First-principles data

Task: estimate the transition-state theory on r2SCAN+rVV10 (no better than guessing on published processes) result for the initial uptake of tetrakis(dimethylamido)hafnium after the inhibitor acetylacetone (enol) (100 Pa; a layer with a one-molecule gap in each cell wherever it stays) on clean Pt(111) surface versus an a-HfO2 surface with 6.7 OH groups per nm² (under 10 Pa of precursor) (remark: this method missed its lab check on sticking probabilities; first steps on ideal surfaces, not a film's selectivity; one patch of a glass that a learned potential made; the limits are for a further step that takes 1 s or no time; this approach missed its lab check on selectivity; uptake on HfO2 is rough; uptake on Pt(111) may be too high).
Answer: lower bound on log10 of the ratio of uptake rates, Pt(111) to HfO2, at 150 °C 7.3, lower bound on log10 of the ratio of uptake rates, Pt(111) to HfO2, at 250 °C 7.0, lower bound on log10 of the ratio of uptake rates, Pt(111) to HfO2, at 350 °C 6.0, maximum log10 ratio of uptake rates, Pt(111) over HfO2, at 150 °C (upper bound) 18.0, maximum log10 ratio of uptake rates, Pt(111) over HfO2, at 250 °C (upper bound) 16.3 and maximum log10 ratio of uptake rates, Pt(111) over HfO2, at 350 °C (upper bound) 13.8